Computed values

Formula; Symmetry; Case; Functional; Remark; Result; experiment
Lu2CoGe2; C2/m; -; PBEsol, at 300 K with vibrations; -; PBEsol volume at 300 K including vibrational effects 18.11 Å³ per atom; -
Si2BP(114) surface; I-42d; -; r²SCAN+rVV10; may be polar; γ_surf 1.9 J/m^2; -
Zn2Si2SbAs3; C2; -; r²SCAN+rVV10; -; "shear modulus 44 GPa; Young's modulus 111 GPa"; -
CaHf5O11; Cmcm; -; DFT (r2SCAN); -; "volumetric mass density 7.61 g cm⁻³; E_hull (compound itself excluded from the hull) 74 meV per atom; E_coh 7.52 eV per atom"; -
Co2TaAl; Fm-3m; -; DFT (r2SCAN); -; "imaginary part of the interband dielectric function averaged over 800–2500 nm 12.7; average C_abs/V of a small sphere in water (λ = 700–1350 nm) 3.9 μm² per μm³; average C_abs/V of a small sphere in water (λ = 400–700 nm) 4.9 μm² per μm³"; -
dinickel silicide; I4/mmm; -; DFT (r2SCAN); -; "volumetric mass density 6.63 g cm⁻³; E_hull (compound itself excluded from the hull) 145 meV per atom; E_coh 5.04 eV per atom; density of states at the Fermi level 0.39 per eV per atom"; Ni2Si (Pnma): density 7.405 g/cm³ (X-ray)
Al2CS; P-3m1; -; hybrid DFT (HSE06); -; calculated band gap Eg 3.4 eV; -
Cr4O(PO4)2; P2_1/c; -; r²SCAN+U; -; total magnetic moment per atom 0.0 Bohr magnetons per atom; -
HfMoGe; Pnma; -; vdW-DF-cx; -; V/N 17 Å³ per atom; -
NH4Cu(HSeO3)2Cl; P2_12_12_1; -; r²SCAN+U; -; V/N 12 Å³ per atom; -
Sr3Ge2N2; P21/m; -; DFT (r2SCAN); -; "ρλ figure of merit 50.9 10⁻¹⁶ Ω m²; ρλ figure of merit along the optimum axis 17.7 10⁻¹⁶ Ω m²; spin polarization of the current (negative for minority spin) 0.00 %"; -
GdCoRu; Imma; -; DFT (r2SCAN); -; total magnetic moment per atom 1.7 Bohr magnetons per atom; -
CaCo2O4; Pmmn; -; hybrid DFT (HSE06); -; "highest zone-centre vibrational wavenumber from HSE06, excluding the LO shift 715 cm^-1; IR intensity of the strongest mode (HSE06) 1231 km/mol per formula unit; summed intensity of all IR-active modes per unit volume with the HSE06 hybrid functional 51.59 km/mol per Å³; relative contribution of the most intense peak to the total infrared intensity at the HSE06 level 32 %; strongest IR-active phonon frequency from the HSE06 hybrid functional 578 cm^-1"; -
Sc5Co2In4; Pbam; -; DFT (r2SCAN); -; total magnetic moment per atom 0.0 Bohr magnetons per atom; -
SrCa(O2)2; P4/mmm; temperature: 600, bands: hse06, doping: 19; Boltzmann transport at a constant relaxation time (r²SCAN's bands fitted to HSE06's, with spin-orbit coupling); -; "Seebeck coefficient at 600 K and a hole concentration of 10¹⁹ cm⁻³ in the constant relaxation time approximation 596 uV/K; conductivity effective mass m*c for 10¹⁹ cm⁻³ p-type doping at 600 K 2.56 m_e; complexity factor at 600 K under 10¹⁹ cm⁻³ hole doping 2.8; maximum p-type power factor at 600 K (τ = 10 fs) 47.3 μW/(cm K²); doping-optimized p-type power factor along the most favorable axis at 600 K for a 10 fs scattering time 84.2 μW/(cm K²); p-type power factor anisotropy at 600 K (best-axis peak over worst-axis value at the same doping) 2.9"; -
famatinite Cu3SbS4(102) surface; I-42m; -; DFT (r2SCAN); -; workfunction 5.4 eV; -
Li3PdH2; P-3m1; -; DFT (r2SCAN); -; total magnetic moment per atom 0.0 Bohr magnetons per atom; -
high-barium disilicate; -; -; DD-r²SCANH with spin-orbit coupling; -; energy by which the lowest direct gap exceeds the band gap with the DD-r2SCANH functional 0.00 eV; -
HgZnTeSe; R3m; (01-15) surface; r²SCAN+rVV10; -; γ_surf 0.5 J/m^2; -
geikielite (magnesium metatitanate); R-3; -; r²SCAN+U; -; "shear modulus 96 GPa; Young's modulus 243 GPa"; -
Sr2P2S6; P21/c; -; hybrid DFT (HSE06); -; calculated band gap Eg 4.3 eV; -
NbSe4; P-1; -; hybrid DFT (HSE06); -; calculated band gap Eg 0.6 eV; -
rhombohedral sodium niobium oxide; R3c; -; DFT (r2SCAN); -; "volumetric mass density 4.55 g cm⁻³; E_hull (compound itself excluded from the hull) -51 meV per atom; E_coh 5.95 eV per atom"; NaNbO3 (natroniobite): density 4.4 g/cm³ (natural mineral, specific gravity)
disodium selenate; P2_1/c; -; hybrid DFT (HSE06); -; calculated direct band gap 3.69 eV; -